Simulation summary

- Zn2HfO4 in C2/m, monoclinic: PBEsol volume 12.7 Å³ per atom
- D03 WTa3 in Fm-3m, cubic: PBEsol volume 17.1 Å³ per atom